Calculated properties

formula & symmetry & system & method & remark & minimum incident H ion energy to transfer the threshold displacement energy (any surviving defect) [eV] & minimum incident He ion energy to transfer the threshold displacement energy (any surviving defect) [eV] & minimum incident B ion energy to transfer the threshold displacement energy (any surviving defect) [eV] & minimum incident F ion energy to transfer the threshold displacement energy (any surviving defect) [eV] & minimum incident Ar ion energy to transfer the threshold displacement energy (any surviving defect) [eV] & minimum incident As ion energy to transfer the threshold displacement energy (any surviving defect) [eV] \\
\hline
Si & Fd-3m & lattice Si atom given an initial recoil energy, [1 0.28 0.54] recoil in a 144-atom cell at 0 K, 4-fold Si coordination, launched 26° from the vector to a bonded neighbour, initial line of flight passing 1.0 Å from the Si atom 2.1 Å ahead & r2SCAN molecular dynamics & not checked against measurements; may be too low, as the damage wasn't relaxed; from the kinematics of one head-on collision with a free atom & 147 & 45.1 & 24.5 & 20.5 & 20.3 & 24.8 \\
Al2O3 & - & lattice Al atom given an initial recoil energy, corundum lattice, primary knock-on atom with 6 bonds to O, 190-atom simulation cell at 0 K, initial velocity along [0.05 0.95 -1 -0.04], 38° off the direction of a bond partner, impact parameter 0.8 Å for the O atom 4.3 Å ahead & r2SCAN molecular dynamics & this method missed its lab check in oxides; from the kinematics of one head-on collision with a free atom & 118 & 36.4 & 20.1 & 16.9 & 17.0 & 21.1 \\